We ran GLLB-SC on BaMoO4 [I41/a] (at 16 GPa) (remark: doubtful) and found that its m_e* is 2.52 m_0.
We ran r2SCAN on ordered Mg1.5Zn0.5SnO3 [P4mm, tetragonal] (external pressure of 6 GPa) (remark: doubtful) and found that its m_e* is 0.64 m_0.
We ran MS1 on Y2STeH2 [P-3m1, trigonal] (remark: doubtful) and found that its m_e* is 0.33 m_0.
When C7H10Se5 [P1] is calculated with BEEF-vdW (remark: doubtful), the m_e* is 3.18 m_0.